Y3NiCu2Al3 (space group P-62m), (10-10) surface, 18.0 Å film by rMS-RPBEl -> density of states within about 0.2 eV of the Fermi level 0.801 states/eV per atom
hexagonal NaLa$_{2}$C$_{3}$O$_{9}$F (space group P-6m2), C-site B (site 1 of 2), on 1 of 9 sublattice sites by r2SCAN+D3(BJ)-ATM -> calculated widest gap near the Fermi level 4.177 eV, calculated gap between filled and empty levels 0.306 eV
trigonal Al$_{2}$AsSb (space group P3m1), (11-20)-oriented surface, t$_{film}$ = 4.2 Å by DFT (LDA) (remark: doubtful: it includes the strain energy of another functional's geometry) -> surface energy 0.60 J/m2
PtAlO4 (space group I41md), neutral Pt-on-Al antisite, 24-atom cell, from the pure elements by r2SCAN+SOC (remark: doubtful: it includes the strain energy of another functional's geometry) -> defect formation energy 6.29 eV
HfSn2S2Se4 (space group P3m1), N substituting for S (next to 3 Hf), 1 in 8 by rVV10 (remark: doubtful: the moment doesn't fit the electron count, so bands are partly filled on this k-mesh) -> calculated widest gap near the Fermi level 0.244 eV, calculated gap between filled and empty levels 0.000 eV
BeHg3S4 (space group I-42m), Cd substituting for Hg (site 1 of 2), 1 in 24 by DFT-r2SCAN -> lattice constant a 5.660 Å, lattice constant c 11.19 Å, mean distance from the doped site to its 4 nearest neighbours 2.561 Å, change in volume per atom -0.050 %
tetragonal MgYSc$_{4}$ (space group P4/mmm) by r2SCAN+SOC -> density of states within about 0.4 eV of the Fermi level 1.512 states/eV per atom
tetragonal MgZr$_{3}$Pd$_{12}$ (space group P4/mmm), neutral Mg antisite on the Pd site (site 3 of 5), 32-atom supercell by optB86b-vdW -> density of states within about 0.4 eV of the Fermi level 0.198 states/eV per atom